Calculated properties

Crystal & Symmetry & System & Theory & Remark & Result \\
\hline
SrPtZn & P-62m & (10-10) surface, 6.3 Å film & TASK & - & E_vac − E_F 1.7 eV \\
HfPd3Ga2 & P-3m1 & neutral V_Ga (next to 6 Hf and 8 Pd), 36-atom cell, from the pure elements & r2SCAN+SOC & - & ΔE_f 2.0 eV \\
RbHS & Cmcm & (100) surface, 12.2 Å film & PBEsol & - & VBM depth below vacuum 4.3 eV \\
NiBiSe & P2_13 & - & optB86b-vdW & doubtful: it includes the strain energy of another functional's geometry & ΔE_f -0.3 eV atom⁻¹ \\
NiTeO4 & Imma & (110) surface, 4.3 Å film & r2SCAN & not the ground state & largest atomic spin magnetic moment 1.627 Bohr magnetons \\
CuSnSb & P3m1 & neutral Sb vacancy, 27-atom cell & optB88-vdW & - & density of electronic states g(E) within roughly 0.4 eV on either side of the Fermi level 0.411 states/eV per atom \\
Li2SrAsH & Cmcm & neutral Li_i, 40-atom cell & r2SCAN & - & maximum atomic displacement in the host lattice 0.411 angstrom \\
La2RhAs2 & P6_3/mmc & (11-20) surface, 4.2 Å film & rev-vdW-DF2 & doubtful & E_vac − E_F 3.7 eV \\
Ti6ZnAs2 & P-62m & (10-10) surface, 17.8 Å film & SCAN+rVV10 & - & E_vac − E_F 3.9 eV \\
MgAl4O7 & C2/c & neutral V_Mg, 48-atom cell, from the pure elements & r2SCAN & - & ΔE_f 10.4 eV \\
Zr4Pd4SnGeSi2 & Pm & - & r2SCAN0 & - & average volume per atom 19 Å³ per atom \\
NaAg3ZrSe4 & P-43m & - & GAM & - & ΔE_f -0.5 eV atom⁻¹ \\
Zn2Si2As3Sb & C2 & Bi_Sb, 1 in 4 & r2SCAN & - & lattice parameter along the a axis 12.51 angstrom; cell length b 5.725 angstrom; c-axis lattice parameter 5.760 angstrom; average of the 4 shortest interatomic distances from the doping site 2.640 angstrom; relative change in mean atomic volume 0.619 % \\
Y2SnN & R-3m & (11-20) surface, 3.5 Å film & mBEEF & - & E_vac − E_F 2.7 eV \\
Co & - & (0001)-oriented film, about 15 Å thick, with Fe for the outermost Co & r2SCAN & - & density of electronic states g(E) within roughly 0.2 eV on either side of the Fermi level 0.801 states/eV per atom; spin polarization near the Fermi level -61.54 %; largest atomic spin magnetic moment 3.165 Bohr magnetons \\
Ba2InReO6 & Fm-3m & Pd substituting for In, 1 in 4 & r2SCAN+D3(BJ) & - & density of electronic states g(E) within roughly 0.4 eV on either side of the Fermi level 0.152 states/eV per atom; spin polarization near the Fermi level 89.37 %; cell spin magnetic moment 5 Bohr magnetons; largest atomic spin magnetic moment 1.109 Bohr magnetons \\
CuAsF5 & C2/c & - & r2SCAN+D3(BJ) & not the ground state & average volume per atom 13 Å³ per atom \\
V3Rh2Pt & P4/mmm & (110) surface, 7.6 Å film & r2SCAN & - & ⟨d_NN⟩ 2.546 angstrom; z_max − z_min of the slab's atomic positions 5.708 angstrom; minimum atomic pair distance r_min 2.452 angstrom \\
Cs2Pt3Te4 & Fmmm & neutral O_i, 36-atom cell & HSE06 & - & theoretical largest gap near E_F 1.238 eV; theoretical HOMO-LUMO gap 1.238 eV \\
KVCl6 & F-43m & - & LDA & doubtful & effective mass of electrons 2.03 m_e \\
La2Y3 & R-3m & - & r2SCAN+SOC & - & average volume per atom 35 Å³ per atom \\
Na2ThAs2 & P-3m1 & - & r2SCAN0 & - & theoretical largest gap near E_F 2.728 eV; theoretical HOMO-LUMO gap 2.728 eV \\
Ni3Si4 & C2/m & (010) surface, 9.0 Å film & r2SCAN & - & E_vac − E_F 5.0 eV \\
MoO3-II & - & Zn_Mo, 25% Zn & HSE06 & - & theoretical HOMO-LUMO gap 1.460 eV; cell spin magnetic moment 4 Bohr magnetons; largest atomic spin magnetic moment 1.619 Bohr magnetons \\
ZrNbCN & Pmm2 & - & MS-B86bl & - & density of electronic states g(E) within roughly 0.4 eV on either side of the Fermi level 0.322 states/eV per atom \\
Ru3AuAl4 & Pmmm & Ge_Al (next to 6 Al and 8 Ru), 1 in 16 & HSE06 & - & density of electronic states g(E) within roughly 0.4 eV on either side of the Fermi level 0.135 states/eV per atom \\
Ta3Nb5C4 & P3m1 & W_Ta (site 1 of 3), 1 in 12 & mTASK & - & density of electronic states g(E) within roughly 0.4 eV on either side of the Fermi level 0.294 states/eV per atom \\
HfNb2Mo8 & C2/m & (100) surface, 7.8 Å film & r2SCAN & - & density of electronic states g(E) within roughly 0.2 eV on either side of the Fermi level 0.926 states/eV per atom \\
ZrMn6GaGe5 & P-6m2 & Si_Ge (site 4 of 4), 1 in 15 & r2SCAN & - & substitution energy -0.1 eV \\
Y4Ni3Bi8 & P-4m2 & - & optB86b-vdW & - & density of electronic states g(E) within roughly 0.4 eV on either side of the Fermi level 0.577 states/eV per atom \\
TaCo5 & Cmmm & - & r2SCAN & - & lattice parameter along the a axis 3.560 angstrom; cell length b 10.99 angstrom; c-axis lattice parameter 3.575 angstrom; calculated density 11.29 g/cm^3; ⟨d_NN⟩ 2.457 angstrom; minimum atomic pair distance r_min 2.419 angstrom \\
Nb3Rh & Pm-3n & - & LDA & - & density of electronic states g(E) within roughly 0.4 eV on either side of the Fermi level 0.935 states/eV per atom \\